Computed values

formula & symmetry & method & result \\
\hline
C$_{8}$H$_{9}$NO$_{6}$ & Pc, No. 7 & r2SCAN+rVV10 & m$_{e}$* at 4° from the (100) plane normal 2.7 m_e; electron mass 4° off the c-axis 7.6 m_e \\
BaMgS$_{2}$ & Pmmn, No. 59 & r2SCAN+rVV10 & electron effective mass along the a axis 0.33 m_e; electron mass parallel to the b-axis 0.51 m_e; effective mass of electrons along the crystallographic c axis 0.88 m_e \\
NaPtPS4 & I4/mcm & r2SCAN & electron effective mass in the ab plane 1.0 m_e; effective mass of electrons along the crystallographic c axis 0.36 m_e \\
LiAuI$_{6}$ & P$\bar{1}$, No. 2 & r2SCAN+rVV10 & electron m* at 12° relative to [111] 0.72 m_e; electron m* at 23° relative to [11$\bar{1}$] 1.3 m_e; electron m* at 27° relative to [1$\bar{1}$0] 3.5 m_e \\
Y$_{2}$MgSnO$_{6}$ & R3, No. 146 & r2SCAN & electron effective mass in the ab plane 0.52 m_e; effective mass of electrons along the crystallographic c axis 0.43 m_e \\
CsPb2MnCl8 & P-1 & r2SCAN+U+rVV10 & electron m* at 15° relative to [110] 19 m_e \\
TlZnInS$_{3}$ & P2$_{1}$/m, No. 11 & r2SCAN+rVV10 & m$_{e}$* at 5° from the (100) plane normal 0.29 m_e; electron mass parallel to the b-axis 0.48 m_e; electron mass 5° off the c-axis 1.8 m_e \\
C$_{24}$H$_{30}$N$_{6}$O$_{6}$S$_{4}$ & P$\bar{1}$, No. 2 & r2SCAN+rVV10 & electron effective mass at 2° from the a axis 2.4 m_e; electron effective mass at 7° from the b axis 25 m_e \\
Na3PaGe2S6 & C2/m & r2SCAN & electron effective mass at 17° from the a axis 35 m_e; electron mass parallel to the b-axis 41 m_e \\
Al1 Bi1 Ni2 Ti2 & I4̄2d & r2SCAN & electron effective mass in the ab plane 0.76 m_e; effective mass of electrons along the crystallographic c axis 1.4 m_e \\
CrSb(PO$_{4}$)$_{2}$ & P2$_{1}$/m, No. 11 & r2SCAN+U & electron mass parallel to the b-axis 2.5 m_e \\
YCuSnSe$_{3}$ & P2$_{1}$/m, No. 11 & r2SCAN+rVV10 & electron mass parallel to the b-axis 0.32 m_e; electron effective mass at 5° from the a axis 0.66 m_e; electron mass 5° off the ab-plane normal 1.7 m_e \\